DFT results

## Zr2Zn2AlIn3 (space group Fmmm)
r2SCAN+SOC results
density of states within about 0.4 eV of the Fermi energy: 0.253 states/eV per atom

## CaSnO3 (space group R-3), uniaxial strain ∥ [11-20]: -3%, transverse dimensions constant
MACE-MPA-0 (machine-learned potential) results
ΔE vs. the undeformed cell: 9.255 meV atom⁻¹
uniaxial stress σ (positive in tension): -7.206 GPa